C49 TiSi2, (001) surface plane, 8.9 Å thin film by PBE → electronic DOS in a window of about ±0.2 eV centered on the Fermi energy 0.346 states/eV per atom
MnS (Fm-3m) by LDA → lattice parameter a 4.771 Å, ρ 5.322 g/cm³, average nearest-neighbour interatomic distance 2.385 Å, mean interatomic distance between manganese and its 6 nearest neighbouring atoms 2.385 Å [expt.: MnS (cubic, Fm-3m): density = 3.99 g/cm³ (theoretical density)]
AuAgZn2 (Fm-3m), (110) surface plane, 8.8 Å thin film by r²SCAN+rVV10 → electronic DOS in a window of about ±0.2 eV centered on the Fermi energy 0.279 states/eV per atom
Cs2AgBiI5Br (I4mm) by PBEsol → direction-averaged optical dielectric constant 7.090, mean long-wavelength refractive index 2.663
Sc4AlGaN6 (C2/m), (010) surface, 4.6 Å film by PBE → work function Φ 3.15 eV
Sn3GeSi2N8 (Pm), carbon-on-nitrogen substitution (site 2 of 8), 6.25% C doping by PBE+D3(BJ) → total magnetization of the cell 1 Bohr magnetons, highest spin moment of any atom 0.368 Bohr magnetons
Na6S5O (P31m), neutral vacant sodium site (11-fold site), supercell size: 36 atoms, reference: pure elements by PET-OMat-S (machine-learned potential) → formation enthalpy 1.84 eV
HfTiS2Se2 (Pm) by r²SCAN+rVV10 (remark: doubtful: so small a gap may close between the k-points) → calculated energy gap 0.03 eV
WAl5 (P6_322) by LDA → mean atomic volume 14.9 Å³ per atom
LiI (P6_3mc), (10-10) surface plane, 7.9 Å thin film by TPSS → CBM depth below vacuum 1.89 eV [expt.: LiI (Fm-3m): electron affinity = 1.4 eV]
Cd2SiO4 (Pbam), (010) surface plane, 9.7 Å thin film by HSE06+D4 → valence band maximum below the vacuum level 6.07 eV
RbKNb2O6 (Amm2), nitrogen-on-oxygen substitution (site 4 of 4), 8.33% N doping by r2SCAN → total magnetization of the cell 1 Bohr magnetons, highest spin moment of any atom 0.534 Bohr magnetons
zinc-blende SiC by PBE0 → calculated widest band gap in the vicinity of the Fermi level 2.989 eV, calculated ε(lowest unoccupied) − ε(highest occupied) 2.989 eV [expt.: band gap = 2.39 eV (cubic, 300 K)]
TiTaSi2 (Immm) by PET-OMat-S (machine-learned potential) → mean atomic volume 15.3 Å³ per atom
ordered Zr0.5Ti0.5O2 (I-4m2), (100) surface plane, 3.9 Å thin film by PBE → average nearest-neighbour interatomic distance 1.910 Å, extent of the slab's atomic coordinates along the surface normal 3.258 Å, minimum interatomic distance 1.792 Å
IrMoO5 (Amm2) by PET-MAD-S 1.6 (machine-learned potential) → bulk modulus B0 205 GPa